G0W0@ωB97X-D3(BJ)//ωB97X-D3(BJ) predicts that gaseous ZnMe(NHtBu) (name: (tert-butylamido)(methyl)zinc) (remark: not checked against measurements) has an IE of occupied level 20, numbered from the top with degenerate levels merged of 26.8 eV.